Calculated properties

scattering in proportion to the density of states in r²SCAN with spin-orbit coupling predicts that Cu3K3As2 (R-3m) (temperature: 600, doping: 20) has a Seebeck coefficient with 10²⁰ electrons per cm³ at 600 K, with scattering in proportion to the density of states of -151 μV/K and a Seebeck coefficient with 10²⁰ holes per cm³ at 600 K, with scattering in proportion to the density of states of 198 μV/K. Boltzmann transport with scattering in proportion to the density of states (r²SCAN's bands fitted to HSE06's, with spin-orbit coupling) gives Au3KCs2Sb2 (R-3m) (temperature: 600, bands: hse06, doping: 20) a Seebeck coefficient with 10²⁰ electrons per cm³ at 600 K, with scattering in proportion to the density of states of -78 μV/K and a Seebeck coefficient with 10²⁰ holes per cm³ at 600 K, with scattering in proportion to the density of states of 264 μV/K. Boltzmann transport with scattering in proportion to the density of states (r²SCAN's bands fitted to HSE06's, with spin-orbit coupling) predicts that CuSrSb (P63/mmc) (temperature: 600, bands: hse06, doping: 20) has a Seebeck coefficient with 10²⁰ electrons per cm³ at 600 K, with scattering in proportion to the density of states of 0 μV/K and a Seebeck coefficient with 10²⁰ holes per cm³ at 600 K, with scattering in proportion to the density of states of 10 μV/K. Boltzmann transport with scattering in proportion to the density of states (r²SCAN's bands fitted to HSE06's, with spin-orbit coupling) predicts that PdSr2H4 (I4/mmm) (temperature: 600, bands: hse06, doping: 20) has a Seebeck coefficient with 10²⁰ electrons per cm³ at 600 K, with scattering in proportion to the density of states of -278 μV/K and a Seebeck coefficient with 10²⁰ holes per cm³ at 600 K, with scattering in proportion to the density of states of 208 μV/K. scattering in proportion to the density of states in r²SCAN with spin-orbit coupling gives ZnCu2SiTe4 (Pmm2) (temperature: 600, doping: 20) a Seebeck coefficient with 10²⁰ electrons per cm³ at 600 K, with scattering in proportion to the density of states of -36 μV/K and a Seebeck coefficient with 10²⁰ holes per cm³ at 600 K, with scattering in proportion to the density of states of -22 μV/K. scattering in proportion to the density of states in r²SCAN with spin-orbit coupling gives Hg3O (C2/c) (temperature: 600, doping: 20) a Seebeck coefficient with 10²⁰ electrons per cm³ at 600 K, with scattering in proportion to the density of states of -170 μV/K and a Seebeck coefficient with 10²⁰ holes per cm³ at 600 K, with scattering in proportion to the density of states of 152 μV/K. scattering in proportion to the density of states in r²SCAN with spin-orbit coupling gives ZnNdAsO (P4/nmm) a Seebeck coefficient with 10²⁰ electrons per cm³ at 600 K, with scattering in proportion to the density of states of -43 μV/K and a Seebeck coefficient with 10²⁰ holes per cm³ at 600 K, with scattering in proportion to the density of states of 142 μV/K. scattering in proportion to the density of states in r²SCAN with spin-orbit coupling gives Be2BaP2 (I4/mmm) (temperature: 600, doping: 20) a Seebeck coefficient with 10²⁰ electrons per cm³ at 600 K, with scattering in proportion to the density of states of -135 μV/K and a Seebeck coefficient with 10²⁰ holes per cm³ at 600 K, with scattering in proportion to the density of states of 107 μV/K.